DFT results

Compound & Symmetry & Theory & Result \\
\hline
CsMg$_2$P$_3$O$_{10}$ & Pbcn & r²SCAN & net magnetic moment μ 0.00 μB/atom \\
Cu$_2$NiO$_4$ & C2/c & r²SCAN & largest atom-resolved magnetic moment 1.53 μ_B; spontaneous magnetization 0.00 T; FM stabilisation energy against the most favourable competing order -25 meV per magnetic atom \\
Zr$_3$N$_2$ & R$\bar{3}$c & RPBE & DFT (RPBE) adsorption energy for H* -0.952 eV \\
UNiOs2 & Fm-3m & r²SCAN & ΔE$_f$ 0.30 eV atom⁻¹ \\